{"compound": "trigonal FrAgGeF6", "space_group": "P312, no. 149", "system": "neutral native silver interstitial (Ag_i), 27-site supercell, all Δμ = 0 relative to the elemental phases", "method": "r²SCAN", "defect formation energy [eV]": 2.18}
{"compound": "SrTiVO5", "space_group": "C2/c", "system": "neutral V vacancy, 32-atom cell, from the pure elements", "method": "HSE", "remark": "doubtful: it includes the strain energy of another functional's geometry", "defect formation energy [eV]": 6.90}
{"compound": "monoclinic W2MoSeS3Te2", "space_group": "Cm, no. 8", "method": "PET-OMAD-S+D3(BJ) (machine-learned potential)", "bulk modulus [GPa]": 75}
{"compound": "Sr3CaS4", "space_group": "Cmmm", "method": "WC", "energy of formation [eV/atom]": -2.36}
{"compound": "BaSrPtSi", "system": "film with its surfaces parallel to the (11-20) planes, ~11 Å thick, indexed on the ordered crystal's axes, outermost Ba replaced by La", "method": "HSE", "calculated band gap [eV]": 0.00}
{"compound": "CoGaGe", "system": "film with its surfaces parallel to the (110) planes, ~10 Å thick, indexed on the ordered crystal's axes, outermost Co replaced by Ni", "method": "HSE", "density of states within about 0.2 eV of the Fermi level [states/eV per atom]": 0.442}
{"compound": "monoclinic NbW4", "space_group": "C2/m, no. 12", "system": "(110) surface, 12.7 Å thin film", "method": "SCAN+rVV10", "calculated band gap [eV]": 0.00}
{"compound": "WMoC2", "space_group": "Imm2", "system": "(100) surface, 7.2 Å film", "method": "GGA-PBEsol", "work function [eV]": 4.54}
{"compound": "Sc3Hf4Zr4", "space_group": "Immm", "system": "(001) surface, 17.4 Å film", "method": "HSE03", "work function [eV]": 3.35}
{"compound": "B20 PtAl", "method": "r²SCAN+rVV10", "volume [Å³/atom]": 14.4}
{"compound": "BaSrIn", "system": "film with its surfaces parallel to the (110) planes, approx. thickness 14 Å, La instead of the outermost Ba", "method": "HISS", "calculated band gap [eV]": 0.00}
{"compound": "Ca2Mg5Y", "space_group": "I4/mmm", "system": "(100) surface, 13.3 Å film", "method": "r²SCAN", "mean distance to the nearest neighbour [Å]": 3.201, "distance between the film's outermost nuclei [Å]": 11.05, "shortest distance between two atoms [Å]": 3.009}
{"compound": "cubic ScRhZn4", "space_group": "F-43m, no. 216", "system": "neutral rhodium antisite on the zinc site (Rh_Zn), 24-site supercell, all Δμ = 0 relative to the elemental phases", "method": "TM", "remark": "doubtful: it includes the strain energy of another functional's geometry", "defect formation energy [eV]": 0.66}
{"compound": "tetragonal MgPd2Zn", "space_group": "P4/mmm, no. 123", "method": "r²SCAN", "density of states within about 0.4 eV of the Fermi level [states/eV per atom]": 0.270}
{"compound": "tetragonal Fr5HF4", "space_group": "I4/m, no. 87", "system": "(110) surface, 13.7 Å thin film", "method": "GGA-PBEsol", "surface energy [J/m2]": 0.18}
{"compound": "rhombohedral perovskite BiAlO3", "system": "substitutional copper on the bismuth site (Cu_Bi), 1-in-8 replacement", "method": "HSE", "remark": "doubtful: the result may have an error that comes from the set-up or the analysis", "mean distance from the doped site to its 6 nearest neighbours [Å]": 2.191}